First-principles data

Crystal, Space group, Case, Functional, Calculated minimum direct energy gap [eV]
CdGaAlSeS₂Te, "P1, no. 1", in the MgGaAlSeS₂Te lattice, r2SCAN+SOC, 2.064
GaB2N2P, I-4m2, -0.5% biaxial strain in the (110) plane, HSE06, 1.939